Calculated properties

amorphous InGaZnO_x (In/Ga/Zn molar ratio 2/3/1), In atom (bonded to 5 O at 2.06 to 2.32 Å), defect-free, melt-quenched sample 8 / LAK on r2SCAN geometries (remark: such values missed their lab check, which had only other elements; a learned potential made the glass; the sign means little, as η is near 1) / indium-115 quadrupolar coupling C_Q: 176 MHz